PBE+U gives BaCu3Cr4O12 (R-3) a largest spin moment on one atom of 2.830 μB. WC gives NaTl-type LiCd (Fd-3m) a calculated band gap of 0.00 eV. DFT (PBE) gives a two-dimensional (2D) nanosheet of ordered GeSTe<sub>0.5</sub>Se<sub>0.5</sub> a density of states within about 0.2 eV of the Fermi level of 0.323 states/eV per atom. DFT (PBEsol) predicts that ordered Nb<sub>0.4</sub>Ta<sub>0.6</sub> (No. 139) has a density of states within about 0.2 eV of the Fermi level of 1.385 states/eV per atom.